Calculated properties

## inward diffusion of P at the stepped Rh(211) surface, 1.4 P atoms/nm², from its most stable site on the surface to that 2.15 to 4.3 Å deep
BEEF-vdW + harmonic transition-state theory on rescaled rev-vdW-DF2 geometries and vibrations results
remark: not checked against measurements; a lower route may have been missed
decimal logarithm of the rate constant k in reciprocal seconds at 200 °C: -25.1
decimal logarithm of the rate constant k in reciprocal seconds at 300 °C: -18.6
decimal logarithm of the rate constant k in reciprocal seconds at 400 °C: -14.0

## inward F diffusion at Mo(100), from the most stable adsorbed state of F to its most stable absorbed state at depth ≤ 2.15 Å, at 1.3 atoms/nm²
r2SCAN+rVV10 + harmonic transition-state theory on rescaled rev-vdW-DF2 geometries and vibrations results
remark: not checked against measurements
decimal logarithm of the rate constant k in reciprocal seconds at 200 °C: -49.3
decimal logarithm of the rate constant k in reciprocal seconds at 300 °C: -38.6
decimal logarithm of the rate constant k in reciprocal seconds at 400 °C: -31.1

## outward H diffusion at the Al-terminated (110) surface of γ-TiAl, indices of the four-atom cell, the most weakly bound atom of an adsorbed layer of 10.2 H atoms/nm² (7 per cell), with the others left on the surface, from its most stable site 2.15 to 5 Å deep to that up to 2.15 Å deep, no tunneling
RPBE + harmonic transition-state theory on rescaled rev-vdW-DF2 geometries and vibrations results
remark: not checked against measurements
decimal logarithm of the rate constant k in reciprocal seconds at 200 °C: 6.8
decimal logarithm of the rate constant k in reciprocal seconds at 300 °C: 7.9
decimal logarithm of the rate constant k in reciprocal seconds at 400 °C: 8.6

## outward diffusion of F at the W(110) surface, the most weakly bound atom of an adsorbed layer of 10.5 F atoms/nm² (6 per cell), with the others left on the surface, from its most stable site up to 2.15 Å deep to that on the surface
rev-vdW-DF2 + harmonic transition-state theory results
remark: not checked against measurements; the saddle leads to a state with another adatom moved
decimal logarithm of the rate constant k in reciprocal seconds at 200 °C: 11.6
decimal logarithm of the rate constant k in reciprocal seconds at 300 °C: 11.9
decimal logarithm of the rate constant k in reciprocal seconds at 400 °C: 12.0

## glassy GeSe, reaction Ge-Ge + HF → Ge-F + H-Ge of one molecule with one Ge-Ge bond, at one 2.5 Å bond picked for a low product, with the attacked Ge bonded to 3 Se and 1 Ge, and the leaving Ge to 4 Ge at angles of 82°, 107° and 112° to the bond
transition-state theory on r2SCAN+rVV10 results
remark: not checked against measurements; a learned potential made the glass; may be several orders of magnitude too high; no tunnelling or back reaction
log10 of the rate constant in s⁻¹ from the pre-reaction complex at 25 °C: -5.1
common logarithm of the rate per bond in s⁻¹ at sorption equilibrium with 1 bar of gas at 25 °C: -13.5

## glassy TiSi₂O₆, reaction Ti-O + NH3 → Ti-NH2 + H-O of one molecule with one Ti-O bond, for one 1.82 Å Ti–O bond chosen for its low-energy transition state, attacked Ti coordinated by 4 O, leaving O by 2 Ti, Ti–O–Ti angle 131°
transition-state theory on r2SCAN+rVV10 results
remark: not checked against measurements; a learned potential made the glass; other bonds change too; the search is unsure in glasses with a metal; a higher saddle may lie on the way; no tunnelling or back reaction
log10 of the rate constant in s⁻¹ from the pre-reaction complex at 400 °C: 6.7
common logarithm of the rate per bond in s⁻¹ at sorption equilibrium with 1 bar of gas at 400 °C: 5.1
log10 of the rate constant in s⁻¹ from the pre-reaction complex at 900 °C: 9.5
common logarithm of the rate per bond in s⁻¹ at sorption equilibrium with 1 bar of gas at 900 °C: 5.3